Calculated properties

Compound & Symmetry & Case & Functional & Density of states within about 0.4 eV of the Fermi level [states/eV per atom] \\
\hline
HfTi$_{3}$C$_{2}$N$_{2}$ & P4/mmm & neutral N-site vacancy (next to 2 Hf and 4 Ti), 32-atom simulation cell & BLYP & 0.324 \\